{"compound": "decomposition of surface-bound CH2NH2 to surface-bound CH2 and NH2 on silicon-terminated tetragonal WSi2(112)", "method": "harmonic transition-state theory on optB88-vdW//rev-vdW-DF2", "remark": "the same calculation in rev-vdW-DF2 missed its lab check on barriers", "log10 of the forward rate constant in s⁻¹ (200 °C)": 3.5, "log10 of the forward rate constant in s⁻¹ (300 °C)": 5.1, "log10 of the forward rate constant in s⁻¹ (400 °C)": 6.3}
{"compound": "SiO2", "space_group": "P3_121, #152", "system": "α-quartz structure, in tension along [2-1-13], other stresses relaxed", "method": "HSE06 on r2SCAN geometries", "remark": "the indices depend on the axes' setting, which may be turned 180° about c from the usual one; on a coarse k-mesh that may miss the band edges", "band gap (at r2SCAN's highest stress) [eV]": 4.10}
{"compound": "gaseous MoH(CO)5⁻", "system": "anion of: pentacarbonylhydridomolybdenum", "method": "ωB97M-V//ωB97X-D3(BJ)", "ground-state spin multiplicity": 1}
{"compound": "formation of surface-bound ethylcyclopentadienyl and SiI from adsorbed cyclo[C(CH2CH3)(SiI)CHCHCHCH] on the Si termination of NiSi2(111)", "method": "harmonic transition-state theory on RPBE//rev-vdW-DF2", "log10 of the forward rate constant in s⁻¹ (200 °C)": 8.5, "log10 of the forward rate constant in s⁻¹ (300 °C)": 9.5, "log10 of the forward rate constant in s⁻¹ (400 °C)": 10.1, "log10 of the backward rate constant in s⁻¹ (300 °C, per site at unit coverages)": 6.3}
{"compound": "a single Rh adatom at a close-packed step of Ir(100)", "method": "transition-state theory on PBEsol with r2SCAN+rVV10's prefactor", "remark": "the same calculation in r2SCAN+rVV10 missed its lab check on barriers; the prefactor is assumed, and may be tenfold off", "rate per path of descending the step by exchange (25 °C) [s⁻¹]": 2.7e-15, "rate per path of descending the step by exchange (100 °C) [s⁻¹]": 7.3e-10, "rate per path of descending the step by exchange (250 °C) [s⁻¹]": 0.0011, "rate per path of descending the step by exchange (400 °C) [s⁻¹]": 3.1}
{"compound": "cristobalite-like GeSe2", "space_group": "I-42d, #122", "system": "Mg_Ge", "method": "r2SCAN+rVV10", "Bader charge of the Mg atom (defect charge 0) [e]": 1.65, "Bader charge of the Mg atom (defect charge -2) [e]": 1.63}
{"compound": "Nb5Pt3O", "space_group": "P6_3/mcm, #193", "system": "r2SCAN structure", "method": "LAK", "ballistic conductance per area (across the (0001) plane) [×10¹⁵ S/m²]": 0.504, "ballistic conductance per area (across the (10-10) plane) [×10¹⁵ S/m²]": 0.323, "ballistic conductance per area (across the (11-20) plane) [×10¹⁵ S/m²]": 0.325, "ballistic conductance per area (across the (10-11) plane) [×10¹⁵ S/m²]": 0.463}
{"compound": "monoclinic (P21/c) Hf0.5Zr0.5O2 with Si on 6.25% of the cation sites", "system": "stress-free, one quasi-random Hf15Zr15Si2O64 cell", "method": "DFT (LDA)", "remark": "not checked against measurements", "energy relative to the polar Pca21 phase [meV per formula unit]": -41.1}